DFT results

At the r2SCAN+D3(BJ)-ATM level, RbHS (rubidium hydrogen sulfide) (No. 11) ((010) biaxial strain, ε_∥ = +1.5%, ε_⊥ = 0) shows a strain-induced change in total energy of 1.140 meV per atom and an average in-plane stress (tensile positive) of 0.448 GPa.

According to HSE06, WIn₂BiO₈ (No. 65) (remark: without LO-TO splitting) has a highest-frequency Γ mode without LO–TO splitting of 834 cm^-1.